DFT results

crystal  symmetry  system  functional  result  lab value
PbCdZn₆Se₈ (lead cadmium zinc selenide)  P-42m, tetragonal  -  GGA-PBEsol  calculated lowest direct bandgap 1.243 eV  -
Cu4TiTe4  I-42m  -  HSE  calculated lowest direct bandgap 1.843 eV  -
rocksalt magnesium oxide  -  +0.75% uniaxial strain along [111]  HSE  calculated lowest direct bandgap 6.548 eV  unstrained MgO (Fm-3m): band gap 8.0 eV (probably optical gap)
Ag2ScBO4  I-4  -  DD-r²SCANH+SOC  calculated lowest direct bandgap 3.614 eV  -
Ca₃AsBr₃  Pm-3m, cubic  -  WC  calculated lowest direct bandgap 1.584 eV  -
ordered Mg₀.₇₅Zn₀.₂₅O  Pmmm, orthorhombic  at 4 GPa  DD-r²SCANH  calculated lowest direct bandgap 7.176 eV  -
GaMgTlI₂Br₄  C2, monoclinic  -  HSE  calculated lowest direct bandgap 2.796 eV  -
ScSr₂O₃Cl  P4/nmm, tetragonal  +3% uniaxial strain along [110], other dimensions held  r²SCAN+D3(BJ)-ATM  calculated lowest direct bandgap 4.663 eV  -
InGeAsS  P3m1, trigonal  -  HSE06+D3(BJ)  calculated lowest direct bandgap 1.143 eV; reciprocal of the direction-averaged inverse hole effective mass 0.275 m0  -
Sn2O3  R-3  -1.2% biaxial strain in the (0001) plane  r²SCAN  calculated lowest direct bandgap 2.965 eV  -
I2Br  C2  +1% uniaxial strain along [010]  rVV10  calculated lowest direct bandgap 1.290 eV  -
Ba₂TiPtO₆ (barium titanium platinum oxide)  Fm-3m, cubic  on the lattice of Ba2ZrPtO6  DD-r²SCANH+SOC  calculated lowest direct bandgap 2.117 eV  -